[BEEF-vdW] NbMoPtAl5 in Pmm2: formation energy = -0.47 eV/atom
[LDA] C4H6N2Te3 in No. 14 (remark: doubtful: it includes the strain energy of another functional's geometry): formation energy = 0.19 eV/atom
[GGA-PBEsol] ZnGeTe2 in No. 123: formation energy = -0.13 eV/atom
[SCAN] Hf4RuRh in P4/mmm (remark: doubtful: it includes the strain energy of another functional's geometry): formation energy = -0.64 eV/atom
[GGA-PBEsol] Rb2Te5 in No. 12: formation energy = -0.52 eV/atom
[HSE06] Hf2Nb3CrN6 in No. 156 (remark: doubtful: it includes the strain energy of another functional's geometry): formation energy = -1.19 eV/atom
[MS-B86bl] BaNdV2O5 in No. 123 (remark: doubtful: it includes the strain energy of another functional's geometry): formation energy = -2.52 eV/atom
[LDA] CaMg2Ir in No. 63 (remark: doubtful: it includes the strain energy of another functional's geometry): formation energy = -0.32 eV/atom
[LDA] GaIn3N3As in No. 156: formation energy = -0.08 eV/atom
[HSE06] Ge8H26Al2N4 in No. 2 (remark: doubtful: it includes the strain energy of another functional's geometry): formation energy = -0.02 eV/atom
[GGA-PBEsol] HfTaAl in No. 194: formation energy = -0.24 eV/atom
[SevenNet-l3i5 (machine-learned potential)] KBrF6 in No. 166: formation energy = -1.56 eV/atom